When a complex of a phosphorus-for-germanium substitution and a silicon-for-germanium substitution in α-quartz germanium dioxide (P3121, No. 152) is calculated with HSE (remark: P_Ge–Si_Ge(-1) has rearranged away from the named sites; the host may rearrange around P_Ge–Si_Ge(-1); the host may rearrange around P_Ge(-1)), the binding energy (positive if they attract) (P_Ge(-1) + Si_Ge(0) → P_Ge–Si_Ge(-1)) is 0.02 eV. We ran HSE on a complex of a germanium-for-silicon substitution and an oxygen-for-carbon substitution in 4H-silicon carbide and found that its binding energy (positive if they attract) (Ge_Si(0) + O_C(+2) → Ge_Si–O_C(+2)) is 0.11 eV, its binding energy (positive if they attract) (Ge_Si(0) + O_C(+1) → Ge_Si–O_C(+1)) is 0.38 eV and its binding energy (positive if they attract) (Ge_Si(0) + O_C(0) → Ge_Si–O_C(0)) is 0.52 eV. When a complex of a tin-for-indium substitution and a native oxygen interstitial in bixbyite indium oxide is calculated with HSE, the binding energy (positive if they attract) (Fermi level at mid-gap) is 0.07 eV, the binding energy (positive if they attract) (Fermi level at the conduction band's bottom) is 0.88 eV and the binding energy (positive if they attract) (between neutral defects) is 0.18 eV. When a complex of a sulfur-for-oxygen substitution and a zirconium-for-gallium substitution in β-gallium oxide (C2/m, No. 12) is calculated with HSE, the binding energy (positive if they attract) (Fermi level at mid-gap) is -0.56 eV, the binding energy (positive if they attract) (Fermi level at the conduction band's bottom) is -0.56 eV and the binding energy (positive if they attract) (between neutral defects) is -0.56 eV. We ran HSE on Zn on Al's site next to interstitial Cu in alpha-Al2O3 (R-3c) (remark: Zn_Al–Cu_i(+2) can rearrange into a lower defect; Zn_Al–Cu_i can rearrange into a lower defect) and found that its binding energy (positive if they attract) (Fermi level at the valence band's top) is -0.03 eV. When a complex of a germanium-for-yttrium substitution and a silicon-for-yttrium substitution in C-type yttrium oxide is calculated with r²SCAN, the binding energy (positive if they attract) (Ge_Y(+1) + Si_Y(+2) → Ge_Y–Si_Y(+3)) is 0.42 eV, the binding energy (positive if they attract) (Ge_Y(+1) + Si_Y(+1) → Ge_Y–Si_Y(+2)) is 0.54 eV, the binding energy (positive if they attract) (Ge_Y(-1) + Si_Y(+1) → Ge_Y–Si_Y(0)) is 1.25 eV and the binding energy (positive if they attract) (Ge_Y(-1) + Si_Y(-1) → Ge_Y–Si_Y(-2)) is 0.75 eV. We ran HSE on F on O's site next to S on O's site in wurtzite ZnO (P63mc) and found that its binding energy (positive if they attract) (F_O(+1) + S_O(0) → F_O–S_O(+1)) is 0.04 eV. When Be on Al's site next to Ca on Al's site in wurtzite AlN (P63mc) is calculated with r²SCAN (remark: the host may rearrange around Be_Al–Ca_Al(+1)), the binding energy (positive if they attract) (Be_Al(0) + Ca_Al(+1) → Be_Al–Ca_Al(+1)) is 0.43 eV.